DFT results

In2Ga4As3Sb3 [P3m1] was studied in PET-OMat-S (machine-learned potential), where its ΔH_f equals -0.20 eV/atom.

Na3LiH4S4 [P1] (in the Na3LiH4Se4 lattice) was studied in DFT-PBEsol, where its frequency of the lowest Γ-point optical mode (negative values denote imaginary frequencies) equals 65.33 1/cm, its ⟨ε_∞⟩ equals 2.677 and its orientationally averaged refractive index in the long-wavelength limit equals 1.636.

Within PET-MAD-S 1.6 (machine-learned potential), ZnHg3SeTe3 [R3m] is found to have a c44 of 13.28 GPa, a Hill-averaged Poisson ratio of 0.332, a longitudinal acoustic velocity (polycrystalline average) of 2.962 km s⁻¹, a polycrystalline shear wave velocity of 1.485 km s⁻¹ and a Debye characteristic temperature from elastic data of 156.1 K.

ordered MgSe0.4Te0.6 [I-4m2] was studied in vdW-DF-C09, where its c33 equals 46.50 GPa, its c44 equals 19.37 GPa, its Hill-averaged Poisson ratio equals 0.350, its longitudinal acoustic velocity (polycrystalline average) equals 4.063 km s⁻¹, its polycrystalline shear wave velocity equals 1.951 km s⁻¹ and its Debye characteristic temperature from elastic data equals 207.9 K.

Within PBEsol+SOC, Ta2TiCo9 [P-3m1] is found to have an electronic density of states near the Fermi level (within about 0.4 eV) of 1.232 states/eV per atom.

Within DFT-HSE06, Sn7C [Pmm2] (+1.5% uniaxial strain along [001], other dimensions held) is found to have a frequency of the lowest Γ-point optical mode (negative values denote imaginary frequencies) of 38.75 1/cm.

Within vdW-DF-C09, ordered ZnSe0.5S0.5 [P-4m2] (2/2 SL) is found to have a volume of 21.5 Å³ per atom.

Within BEEF-vdW, V6RuPd [Pm-3] is found to have an electronic density of states near the Fermi level (within about 0.2 eV) of 0.936 states/eV per atom.

Within r2SCAN+D3(BJ)-ATM, NaGeCl3 [R3c] ((0001) plane strained biaxially by +0.75%) is found to have a frequency of the lowest Γ-point optical mode (negative values denote imaginary frequencies) of 37.18 1/cm, a ⟨ε_∞⟩ of 2.841, an orientationally averaged refractive index in the long-wavelength limit of 1.685 and a double refraction (n_e − n_o) of -0.029.

Sr2AlNbO6 [P4/mmm] was studied in DFT-PBEsol (remark: doubtful), where its m_e* equals 0.40 m_e.

YZnNiGe2 [I-4m2] was studied in PET-OMat-S (machine-learned potential), where its ΔH_f equals -0.56 eV/atom.

TiSn2Se6 [C2/m] (on the lattice of ZrSn2Se6) was studied in rVV10, where its frequency of the lowest Γ-point optical mode (negative values denote imaginary frequencies) equals -100.7 1/cm.

Within r2SCAN+D3(BJ), Cs2GeCl5I [I4mm] ((110) plane strained biaxially by +1.5%) is found to have a frequency of the lowest Γ-point optical mode (negative values denote imaginary frequencies) of 37.44 1/cm, a ⟨ε_∞⟩ of 3.120 and an orientationally averaged refractive index in the long-wavelength limit of 1.766.

VNb3 [Fm-3m] was studied in DFT-PBEsol, where its frequency of the lowest Γ-point optical mode (negative values denote imaginary frequencies) equals 179.9 1/cm, its electron-phonon coupling strength λ equals 1.420 and its electron mean free path at 300 K equals 2.064 nm.

LaMnBiO6 [P312] was studied in r2SCAN+rVV10 (remark: not the ground state), where its maximum local spin moment equals 2.614 μB.

Within MACE-MPA-0 (machine-learned potential), In5P2AsN2 [R3m] is found to have a Voigt–Reuss–Hill shear modulus of 27.56 GPa, a Young's modulus (Voigt–Reuss–Hill average) of 73.21 GPa, a c11 of 114.4 GPa, a c12 of 50.66 GPa, a c13 of 44.89 GPa and a c33 of 129.6 GPa.

In4P2AsSb [P3m1] was studied in GFN1-xTB (tight binding), where its volume equals 28.6 Å³ per atom.

Mg3CdZn2O6 [P3m1] was studied in DFT-r2SCAN, where its harmonic average of the effective mass of holes over crystal directions equals 0.947 m_e.

La2Fe2Al2C [C2/m] ((001) plane strained biaxially by +0.8%) was studied in DFT-HSE06 (remark: without LO-TO splitting), where its maximum zone-center phonon frequency (no LO-TO splitting) equals 804 1/cm.

PbGe2Te3 [Cm] (-2% biaxial strain in the (001) plane) was studied in SevenNet-0 (machine-learned potential), where its E(ε) − E(0) equals 3.980 meV atom⁻¹ and its mean in-plane stress (negative in compression) equals -1.112 GPa.

Within optPBE-vdW, CsNa2Au3Bi2 [R-3m] (remark: doubtful: it relaxed to a cell whose proportions differ from the given one's by over 8%) is found to have a ΔH_f of -0.36 eV/atom.

Within DFT (LDA), CsCaBr2Cl [Cmmm] is found to have a m_e* of 0.33 m_e.

Within DFT-PBEsol, 4H-GeC [P63mc] is found to have a calculated E_g of 2.05 eV.

TaMo5 [Cmmm] was studied in DFT-HSE06 (remark: doubtful: it includes the strain energy of another functional's geometry), where its ΔH_f equals -0.09 eV/atom.

Within DFT (LDA), Ba2MgCd3Sb4 [C222] is found to have an electronic density of states near the Fermi level (within about 0.4 eV) of 0.121 states/eV per atom.

Within DFT-PBEsol, ordered In0.8Ga0.2P [R3m] is found to have a bulk modulus B_0 of 69 GPa.

Within DFT-PBEsol, InAlB2N4 [Pm] is found to have a calculated smallest direct gap of 2.115 eV.

Y2CuGe [Amm2] was studied in DFT-HSE06, where its ΔH_f equals -0.68 eV/atom.

B2 ZnMn was studied in LAK, where its total magnetic moment per atom equals 1.95 μB per atom.

ordered Sr0.8Ba0.2Te [I4/mmm] was studied in DFT-r2SCAN, where its ΔH_f equals -2.05 eV/atom.

Within DFT-HSE06, BeHg2Zn2Se5 [I-4m2] is found to have a calculated E_g of 1.35 eV.

Within DFT-PBEsol, BaPb2O3 [C2/c] is found to have a ΔH_f of -1.65 eV/atom.